First-principles data

- SiC [P63mc], N on Si's site at the C core of the basal 90° Shockley partial, 4H polytype, Burgers vector 1/3⟨1-100⟩, line along ⟨11-20⟩, glide plane (0001), core structure: glide set, with the single-period reconstruction, one defect per 12.3 Å of line: r²SCAN distance from N to its nearest atom (in the bulk, charge +1) 1.67 Å, Löwdin charge of N (in the bulk, charge +1) 0.05 e